DFT results

At the PBEsol level, Bi substituting for Ti in Ti2HfCN2 (space group P-3m1) (1 in 8) shows a mean density of states in a window of roughly ±0.4 eV centred on E_F of 0.315 states/eV per atom.